Computed values

Within rev-vdW-DF2, the band of the O-H stretch of hydrogen-bonded OH bonded to Si (the higher in wavenumber of 2 such; one mode per cell) at the reacting site after the step O-H* + HfCl4 → O-HfCl3* + HCl on α-quartz SiO2(10-10) covered with vicinal silanols at a density of 7.6 nm⁻² (cell covering 1.3 square nanometres) (remark: the product may have lower forms) is found to have a bond length averaged over the stretching bonds of 0.985 Å.

Within PBEsol, the band of the Hf-Cl stretch of Cl bonded to Hf (the higher in wavenumber of 2 such; one mode per cell) at the reacting site before the step HfCl3* → HfCl2* + Cl* (earlier: HfCl4 dissociates at its bond to Cl) on clean (100) face of silicon with p(2×2)-ordered buckled dimers (cell covering 1.2 square nanometres) is found to have a bond length averaged over the stretching bonds of 2.292 Å.

The band of the symmetric Si-O stretch of O bonded to C and Si (mixed with the Si-C stretch of CH2 bonded to C and Si; skeletal bend at Si bonded to C, N and two O; the higher in wavenumber of 2 such; one mode per cell) at the reacting site after the step N-H* + Si(nPr)(OMe)3 → N-Si(nPr)(OMe)2* + MeOH on β-Si3N4(0001) functionalized with NH2 at 6.0/nm² and NH at 6.0/nm² (cell covering 1.5 square nanometres) was studied in r²SCAN+rVV10 (remark: the product may have lower forms), where its bond length averaged over the stretching bonds equals 1.655 Å, its bond-projected interatomic force constant in Cartesian coordinates equals 21.7 eV/Å² and its portion of the band attributable to the stated motion equals 34 %.

Within PBEsol, the band of the antisymmetric N-C stretch of CH3 bonded to N (mixed with the rock of CH3 bonded to N; one mode per cell) at the reacting site before the step NMe2* + H* → HNMe2 (earlier: HNMe2 dissociates at a bond to H) on bare Mo(110) (1.1 nm² cell) is found to have a bond length averaged over the stretching bonds of 1.463 Å.

The band of the symmetric Hf-O stretch of OH bonded to two Hf (mixed with the antisymmetric Hf-O stretch of O bonded to four Hf; one mode per cell) at the reacting site after the step O-HfCl3* + H2O → O-HfCl2(OH)* + HCl (earlier: HfCl4 binds at O-H and loses Cl as HCl) on hydroxylated (-111)-oriented monoclinic HfO2 surface with 2.3 × 10¹⁴ terminal and 2.3 × 10¹⁴ bridging OH per cm² (cell covering 1.3 square nanometres) was studied in PBEsol (remark: the product may have lower forms), where its bond length averaged over the stretching bonds equals 2.094 Å.

The band of the Ir-C stretch of CH3 bonded to Ir (one mode per cell) at the reacting site before the step Me* → CH2* + H* (earlier: Me is adsorbed alone) on bare Ir(111) (1.0 nm² cell) was studied in r²SCAN+rVV10, where its bond length averaged over the stretching bonds equals 2.118 Å and its bond-projected interatomic force constant in Cartesian coordinates equals 7.9 eV/Å².

Within rev-vdW-DF2, the band of the symmetric B-F stretch of F bonded to B (one mode per cell) at the reacting site before the step F* + BF2* → BF3 (earlier: BF3 dissociates at its bond to F) on Rh(111) (clean) (cell covering 1.0 square nanometres) is found to have a bond length averaged over the stretching bonds of 1.355 Å.

The band of the symmetric Ru-C stretch of CH3 bonded to three Ru (2 modes per cell) at the reacting site before the step AlMe2* → AlMe* + Me* (earlier: AlMe3 monomer dissociates at its bond to Me) on Ru(0001) (clean) (cell covering 1.0 square nanometres) was studied in rev-vdW-DF2 (remark: one Me had left the Al atom beforehand, which the equation doesn't show; other bonds also changed, which the equation doesn't show), where its bond length averaged over the stretching bonds equals 2.290 Å.

The band of the antisymmetric Si-C stretch of CH3 bonded to Si (mixed with the rock of CH3 bonded to Si; one mode per cell) at the reacting site after the step O-H* + SiMe3(NMe2) → O-SiMe3* + HNMe2 on hydroxylated bixbyite In2O3(111) surface with 3.4 bridging OH/nm² (cell covering 1.8 square nanometres) was studied in r²SCAN+rVV10 (remark: the product may have lower forms), where its bond length averaged over the stretching bonds equals 1.869 Å.

Within r²SCAN+rVV10, the band of the Zr-Cl stretch of Cl bonded to Zr (one mode per cell) at the reacting site before the step O-ZrCl3* + H2O → O-ZrCl2(OH)* + HCl (earlier: ZrCl4 binds at O-H and loses Cl as HCl) on a-InGaZnO4 surface at a coverage of 6.9 OH/nm² (cell covering 1.2 square nanometres) (remark: one small patch, and a learned potential made the glass; other bonds also changed, which the equation doesn't show) is found to have a bond length averaged over the stretching bonds of 2.349 Å and a bond-projected interatomic force constant in Cartesian coordinates of 14.2 eV/Å².